DFT results

Task: estimate the r2SCAN result for the gold scandium tin sulfide AuScSnS3 (Cmcm).
Answer: vibrational free energy F_vib at T = 50 K 32 meV/atom, vibrational free energy F_vib at T = 100 K 26 meV/atom, vibrational free energy F_vib at T = 200 K 5 meV/atom, vibrational free energy F_vib at T = 298 K -27 meV/atom, vibrational free energy F_vib at T = 600 K -167 meV/atom and vibrational free energy F_vib at T = 1000 K -412 meV/atom

Q: What does r2SCAN give for intermetallic Pt7Cu (Fm-3m)?
A: The vibrational free energy F_vib at T = 50 K is 22 meV/atom, the vibrational free energy F_vib at T = 100 K is 17 meV/atom, the vibrational free energy F_vib at T = 200 K is -8 meV/atom, the vibrational free energy F_vib at T = 298 K is -44 meV/atom, the vibrational free energy F_vib at T = 600 K is -198 meV/atom and the vibrational free energy F_vib at T = 1000 K is -463 meV/atom.

Task: estimate the r2SCAN+U result for Li2MnBr4 (Cmmm).
Answer: vibrational free energy F_vib at T = 50 K 24 meV/atom, vibrational free energy F_vib at T = 100 K 18 meV/atom, vibrational free energy F_vib at T = 200 K -6 meV/atom, vibrational free energy F_vib at T = 298 K -42 meV/atom, vibrational free energy F_vib at T = 600 K -196 meV/atom and vibrational free energy F_vib at T = 1000 K -459 meV/atom

Task: estimate the r2SCAN result for Sr2LaBiO6 (P21/c).
Answer: vibrational free energy F_vib at T = 50 K 49 meV/atom, vibrational free energy F_vib at T = 100 K 46 meV/atom, vibrational free energy F_vib at T = 200 K 32 meV/atom, vibrational free energy F_vib at T = 298 K 9 meV/atom, vibrational free energy F_vib at T = 600 K -100 meV/atom and vibrational free energy F_vib at T = 1000 K -303 meV/atom

Q: What does r2SCAN+rVV10 give for the indium iodide InI (Cmcm)?
A: The vibrational free energy F_vib at T = 50 K is 7 meV/atom, the vibrational free energy F_vib at T = 100 K is -7 meV/atom, the vibrational free energy F_vib at T = 200 K is -50 meV/atom, the vibrational free energy F_vib at T = 298 K is -106 meV/atom, the vibrational free energy F_vib at T = 600 K is -322 meV/atom and the vibrational free energy F_vib at T = 1000 K is -669 meV/atom.

Task: estimate the r2SCAN+rVV10 result for MgMnTe2 (P-4m2).
Answer: vibrational free energy F_vib at T = 50 K 25 meV/atom, vibrational free energy F_vib at T = 100 K 19 meV/atom, vibrational free energy F_vib at T = 200 K -7 meV/atom, vibrational free energy F_vib at T = 298 K -44 meV/atom, vibrational free energy F_vib at T = 600 K -200 meV/atom and vibrational free energy F_vib at T = 1000 K -466 meV/atom

Task: estimate the r2SCAN+rVV10 result for defect chalcopyrite HgGa2Te4 (I-4).
Answer: vibrational free energy F_vib at T = 50 K 20 meV/atom, vibrational free energy F_vib at T = 100 K 12 meV/atom, vibrational free energy F_vib at T = 200 K -17 meV/atom, vibrational free energy F_vib at T = 298 K -58 meV/atom, vibrational free energy F_vib at T = 600 K -227 meV/atom and vibrational free energy F_vib at T = 1000 K -511 meV/atom

Task: estimate the r2SCAN result for Sr2AlO3F (P4/nmm).
Answer: vibrational free energy F_vib at T = 50 K 59 meV/atom, vibrational free energy F_vib at T = 100 K 58 meV/atom, vibrational free energy F_vib at T = 200 K 48 meV/atom, vibrational free energy F_vib at T = 298 K 30 meV/atom, vibrational free energy F_vib at T = 600 K -63 meV/atom and vibrational free energy F_vib at T = 1000 K -242 meV/atom